DFT results

Calculations on Au_Al in 2H-aluminum nitride (charge -1, spin 1/2, about C3v symmetry, nucleus: Al with 4 N at 1.86 to 1.91 Å, 3.11 Å from the atom with the most spin, mean of 3 alike) with PBEsol on HSE06 geometries yield a ²⁷Al quadrupolar coupling constant of 3.99 MHz and a local spin population from Voronoi analysis of 0.003 electrons.